Computed values

Within r2SCAN + SOC, Sr<sub>2</sub>PbSnO<sub>6</sub> (space group P2<sub>1</sub>/c, monoclinic) is found to have an electronic band gap at the r2SCAN+SOC level of 1.60 eV.
BaPtAgIn (space group R3m, rhombohedral) was studied in r2SCAN, where its average partial charge on barium by Bader partitioning equals 1.30 e, its average partial charge on platinum by Bader partitioning equals -1.23 e, its average partial charge on silver by Bader partitioning equals -0.41 e and its average partial charge on indium by Bader partitioning equals 0.34 e.
C<sub>10</sub>H<sub>11</sub>FeN<sub>4</sub>O<sub>3</sub>S (space group P-1, triclinic) was studied in HSE06, where its calculated energy gap equals 3.4 eV.
Mg<sub>2</sub>Pd<sub>2</sub>Au<sub>3</sub> (space group C2/m, monoclinic) was studied in r2SCAN, where its second-order elastic constant C<sub>44</sub> equals 49.4 GPa, its second-order elastic constant C<sub>55</sub> equals 35.9 GPa, its second-order elastic constant C<sub>66</sub> equals 53.5 GPa, its second-order elastic constant C<sub>15</sub> equals -17.3 GPa, its second-order elastic constant C<sub>25</sub> equals 0.3 GPa and its second-order elastic constant C<sub>35</sub> equals 13.4 GPa.
RbB<sub>3</sub>N<sub>2</sub>H<sub>12</sub> (space group P2<sub>1</sub>/c, monoclinic) was studied in r2SCAN, where its Pugh ratio (K/G) equals 2.09, its longitudinal sound velocity equals 3.74 km s⁻¹, its transverse elastic wave velocity v<sub>t</sub> equals 2.02 km s⁻¹, its average sound speed v<sub>avg</sub> equals 2.26 km s⁻¹, its θ<sub>D</sub> equals 318 K and its theoretical minimum κ<sub>L</sub> equals 0.97 W m-1 K-1.
Within r2SCAN+rVV10, LiZnH<sub>3</sub> (space group P2<sub>1</sub>/m, monoclinic) is found to have a valence-band density-of-states effective mass of 2.3 mₑ, a N<sub>V</sub> (300 K) of 8.8e+19 cm⁻³ and an energy separation ΔE to the next valence band of 0.00 eV.
CsSrCuI4 (space group P21/m) was studied in r2SCAN+rVV10, where its energy above the convex hull equals 15 meV/atom, its cohesive energy equals 3.22 eV per atom, its density equals 4.75 g/cc and its DFT+SOC formation energy equals -1.390 eV per atom.
LaY4P5 (space group Immm) was studied in r2SCAN, where its V/N equals 24 A^3/atom.